Computed values

Within HSE06, CaMnO2 (space group Pmmn) (2 + 2 superlattice) is found to have a largest atomic spin magnetic moment of 4.570 Bohr magnetons.
AmI3 (americium triiodide) (space group P6_3/m, No. 176) was studied in v2-sregTM, where its largest atomic spin magnetic moment equals 6.278 Bohr magnetons.